DFT results

r²SCAN run on BaBi2Ni2O12Sr3 [P-4m2] (remark: doubtful: the cell and its end members may not have kept one structure) finished: enthalpy of mixing ΔH_mix from the Fm-3m end members Ba2NiBiO6 and Sr2NiBiO6 = 1.532 meV/atom